Computed values

With DFT-PBEsol, we obtain for a neutral Np vacancy in NpAs2 (P4/nmm) (supercell of 24 atoms) (remark: doubtful) a total magnetic moment per cell of 19.16 Bohr magnetons.

With DFT-PBEsol, we obtain for the PdSnS (010) surface (Pca21) (6.1 Å slab) a surface energy of 1.03 J/m2.

Calculations on WOCl4 (I4) with hybrid DFT (HSE06) yield a theoretical widest band gap in the vicinity of the Fermi level of 2.903 eV and a theoretical E_gap (HOMO-LUMO) of 2.903 eV.

Calculations on YPdZnGe2 (I-4m2) with hybrid DFT (HSE06) yield a DOS within ~0.4 eV of E_F of 0.177 states/eV per atom.

Calculations on Si substituting for As (site 4 of 4) in In6GaP3As4 (R3m) (1 in 16) with DFT-PBEsol yield an energy of substitution of 1.38 eV.

Calculations on the B2PSb (11-20) surface (R3m) (6.9 Å slab) with vdW-DF-cx yield a CBM depth below vacuum of 4.69 eV.

With DFT (r2SCAN), we obtain for a neutral O vacancy (next to 3 Al and 1 Cu) in CuInAl4O8 (F-43m) (28-atom cell, from the pure elements) a defect formation energy of 5.33 eV.

Calculations on V6PtNi (Pm-3) with hybrid DFT (HSE06) yield a DOS within ~0.4 eV of E_F of 0.819 states/eV per atom.

With DFT (r2SCAN), we obtain for neutral antisite Cu on the As sublattice in Cu3AsSe4 (Pmn21) (32-atom host supercell, chemical potentials taken from the elemental phases) a defect formation energy of 0.01 eV.

With optPBE-vdW, we obtain for Ga2Al3N5 (I4/mmm) a mean atomic volume of 9.0 A^3/atom.

With PET-OMat-S (machine-learned potential), we obtain for the PdNi4 (110) surface (I4/mmm) (9.0 Å slab) a surface energy of 2.02 J/m2.

Calculations on the Hf4RuRh3 (100) surface (I4/mmm) (6.8 Å slab) with DFT (r2SCAN) yield a mean nearest-neighbor separation of 2.736 Å, a z_max − z_min of the slab's atomic positions of 4.660 Å and a shortest interatomic distance d_min of 2.664 Å.